Simulation summary

At the rev-vdW-DF2 level, CH$_{3}$NCH$_{2}$* dissociation to CH$_{2}$NCH$_{2}$* and H* on the Mo/N termination of β-Mo$_{2}$N(001) (remark: not checked against measurements; the program warned about an electronic state) shows a ΔE$_{rxn}$ (species adsorbed separately) of -0.16 eV.

According to rev-vdW-DF2, the dissociation of adsorbed Ni(CO) into adsorbed Ni and adsorbed CO on the Si-terminated NiSi$_{2}$(111) surface (remark: this method puts whole depositions too far uphill) has a ΔE$_{rxn}$ (species adsorbed separately) of 1.27 eV.

At the RPBE//rev-vdW-DF2 level, the reaction Cu(iPr-amd)* + O* → Cu(CH3CH(CH3)NC(CH3)NC(CH3)CH3)* + OH* on Cu(111) (iPr-amd: N,N'-diisopropylacetamidinate) (remark: this method puts whole depositions too far uphill) shows a ΔE$_{rxn}$ (species adsorbed separately) of -1.11 eV.

According to rev-vdW-DF2, NH$_{3}$_ad + I_ad → NH$_{2}$_ad + HI_ad on TaN(10$\bar{1}$1) (ε phase, N-terminated) (remark: not checked against measurements) has a ΔE$_{rxn}$ (species adsorbed separately) of 1.29 eV.

According to r2SCAN+rVV10, the etch step (*Si)SiI3 + I(g) → *Si• + SiI4(g) (I• breaking the last Si-Si back bond) on H-terminated Si(111) with one H per top-layer Si atom (1.15 nm² cell) (remark: not checked against measurements; its electronic state is in doubt; without the halogen atom's spin-orbit coupling) has a reaction energy to the adsorbed products, referenced to the separated reactants, excluding desorption of -0.75 eV.

According to r2SCAN on r2SCAN+rVV10 geometries, the reaction Si-H + CH3OH → Si-OCH3 + H2 of one molecule with one Si-H bond in Si$_{44}$N$_{62}$H$_{26}$ model of a-SiN:H with 20% hydrogen content (at one 1.49 Å bond picked for a low product, with the attacked Si bonded to 1 H and 3 N, and the leaving H to 1 Si) (remark: the same calculation in r2SCAN+rVV10 missed its lab check on reaction energies; the glass is a bond-switching model) has an energy of reaction (referenced to the free gas and pristine glass, with the byproduct desorbed to the gas phase, negative when favorable) of -1.24 eV.

According to PBE0-D3(BJ) on r2SCAN+rVV10 geometries, the reaction Si-O + H2S → Si-SH + H-O of one molecule with one Si-O bond in glassy SiO$_{2}$ (at one 1.64 Å bond picked for a low product, with the attacked Si bonded to 4 O, and the leaving O to 2 Si at an angle of 128° to the bond) (remark: the same calculation in r2SCAN+rVV10 missed its lab check on reaction energies; a learned potential made the glass) has an E(product) − E(empty glass) − E(free molecule) of -0.14 eV.

At the optB88-vdW//rev-vdW-DF2 level, the reaction HCl* → Cl* + H* on Si-terminated TaSi2(10-12) (remark: not checked against measurements) shows a ΔE$_{rxn}$ (species adsorbed separately) of -1.41 eV.

At the RPBE//rev-vdW-DF2 level, the reaction CH3C(C)CHC(C)CH2* → CH3C(C)CH* + CH2CC* on Ru(10-15) (remark: not checked against measurements) shows a ΔE$_{rxn}$ (species adsorbed separately) of 0.02 eV.

At the r2SCAN+rVV10//rev-vdW-DF2 level, the reaction CH3NC(CH2)NCH3* → CH3NCCH2* + CH3N* on Si-terminated IrSi(011) (axes b < a < c) (remark: not checked against measurements) shows a ΔE$_{rxn}$ (species adsorbed separately) of 0.08 eV.

According to rev-vdW-DF2, the reaction CH2CH(C)O* → CH2CHO* + C* on Mo(321) (remark: not checked against measurements) has a ΔE$_{rxn}$ (species adsorbed separately) of -0.14 eV.

At the optB88-vdW//rev-vdW-DF2 level, the dissociation of adsorbed Al(C$_{2}$H$_{5}$)Br into adsorbed Al(C$_{2}$H$_{5}$) and Br on the Al/Sc-terminated Al$_{3}$Sc(111) surface (remark: this method puts whole depositions too far uphill) shows a ΔE$_{rxn}$ (species adsorbed separately) of -0.03 eV.